Calculated properties

Crystal; System; Functional; Remark; Minimum O–La bond length [Å]; Largest bonded O–La distance [Å]
clean h-La2O3(0001) surface; "surface O atom (bonded to 6 La; 1.9 Å below the adsorbate-free surface's top heavy atom) beside the adsorbed product of the step Hf(NMe2)4 → Hf(NMe2)3* + NMe2*, coverage 0.83 per nm²"; r2SCAN+rVV10; the product may have lower forms; 2.59; 2.96